We ran r2SCAN+rVV10 on ScVWO7 (P21/c) and found that its net magnetic moment is 0.0 μB/atom.
We ran r2SCAN+rVV10 on ScMn3P3 (Cmc21) and found that its net magnetic moment is 0.7 μB/atom.
We ran r2SCAN+rVV10 on NiSnTe3 (P63/mmc) and found that its net magnetic moment is 0.0 μB/atom.
We ran DFT (r2SCAN) on Mn3MoN4 (I-42m) and found that its net magnetic moment is 0.0 μB/atom.
When Ag3RuS8 (P1) is calculated with optB86b-vdW, the net magnetic moment is 0.0 μB/atom.
When Ag2TaSbO6 (R3) is calculated with r2SCAN+rVV10, the net magnetic moment is 0.0 μB/atom.
When Ca2TiGeO6 (P21/c) is calculated with DFT (r2SCAN), the net magnetic moment is 0.0 μB/atom.
We ran r2SCAN+rVV10 on Ti3PtP2 (Pnma) and found that its net magnetic moment is 0.0 μB/atom.
We ran r2SCANh on LiBa2InO4 (I-4) and found that its net magnetic moment is 0.0 μB/atom.
When In(NO2)3 (R-3) is calculated with DFT (r2SCAN), the net magnetic moment is 0.0 μB/atom.
We ran DFT (r2SCAN) on MoGe2 (Fddd) and found that its net magnetic moment is 0.0 μB/atom.
We ran r2SCAN+rVV10 on IrTaO5 (P2/m) (remark: the magnetic order is undecided) and found that its net magnetic moment is 0.0 μB/atom.
We ran r2SCAN+rVV10 on IrPtSnSiSb (P21) and found that its net magnetic moment is 0.0 μB/atom.
We ran DFT (r2SCAN) on Ba3WInP4 (P212121) and found that its net magnetic moment is 0.0 μB/atom.
We ran DFT (r2SCAN) on K2NaP (P63/mmc) and found that its net magnetic moment is 0.0 μB/atom.
We ran DFT (r2SCAN) on FeRu3Al2 (P4/mmm) and found that its net magnetic moment is 0.0 μB/atom.
When Fe2PdS4 (C2/m) is calculated with r2SCAN+rVV10, the net magnetic moment is 0.0 μB/atom.
When LaZnO2 (C2/m) is calculated with DFT (r2SCAN), the net magnetic moment is 0.0 μB/atom.
We ran DFT (r2SCAN) on BeB2N2 (R-3m) and found that its net magnetic moment is 0.0 μB/atom.
When Cr7Ge (P4/nmm) is calculated with DFT (r2SCAN), the net magnetic moment is 0.3 μB/atom.
When La5Ti4N10 (I4/mmm) is calculated with DFT (r2SCAN), the net magnetic moment is 0.0 μB/atom.
We ran DFT (r2SCAN) on CaMn2Co5 (P63/mmc) and found that its net magnetic moment is 2.0 μB/atom.
When Co2GaF7 (P-1) is calculated with r2SCAN+U, the net magnetic moment is 0.1 μB/atom.
When MnFe4N5 (I-4m2) is calculated with DFT (r2SCAN), the net magnetic moment is 0.0 μB/atom.